HSE06 predicts that orthorhombic MgYAu2 (Amm2) has a K_0 of 76 GPa.
MACE-MPA-0 (machine-learned potential) gives tetragonal IrPtCuAl6 (P4mm) a K_0 of 125 GPa.
PBEsol predicts that Ta4IrCd3 (Pmmm) has a K_0 of 179 GPa.
HSE06 gives Zr2TaVGe2 (Immm) a K_0 of 163 GPa.
PET-OMAD-S (machine-learned potential) gives trigonal Au4Ga3Bi3 (P3m1) a K_0 of 77 GPa.
PET-MAD-S 1.6 (machine-learned potential) gives tetragonal K5AgO2Po (P4/mmm) a K_0 of 23 GPa.
PET-OMat-S (machine-learned potential) predicts that rhombohedral VMnCo4Ga2 (R3m) (ordered R3m structure with 75% unlike-atom pairs) has a K_0 of 175 GPa.
r2SCAN gives tetragonal Mo8Ru (I4/mmm) a K_0 of 274 GPa.